Q: What does PBEsol give for the band of the Ge-B stretch of BH2 bonded to two Ge (mixed with the skeletal bend at GeH bonded to B, Ge and two Si; the higher in wavenumber of 2 such; one mode per cell) at the reacting site after the step BH3(g) → BH2* + H* (at the two atoms of one dimer (bare Ge and bare Ge)) on clean 2×1-reconstructed Si(001) surface (2.4 nm² cell) (remark: not checked against measurements; the product may have lower forms)?
A: The IR intensity per cell with the field normal to the surface is 0.4 km/mol.

Q: What does rev-vdW-DF2 give for the band of the O-H stretch of OH bonded to Si (the higher in wavenumber of 2 such; one mode per cell) at the reacting site after the step O-H* + SiH2I2 → O-SiH2I* + HI on OH-terminated α-cristobalite SiO2(101) with 4.9 single Si-OH groups per nm² (1.6 nm² cell) (remark: not checked against measurements; the product may have lower forms)?
A: The IR intensity per cell with the field normal to the surface is 33 km/mol.

Task: estimate the r2SCAN+rVV10 result for the band of the N-H stretch of hydrogen-bonded NH2 bonded to Si (one mode per cell) at the reacting site after the step N-H* + Hf(NMe2)4 → N-Hf(NMe2)3* + HNMe2 on (0001) face of beta-Si3N4 carrying 6.0 NH2 sites and 6.0 NH sites per nm² (1.5 nm² cell) (remark: not checked against measurements; the product may have lower forms).
Answer: IR intensity per cell with the field normal to the surface 73 km/mol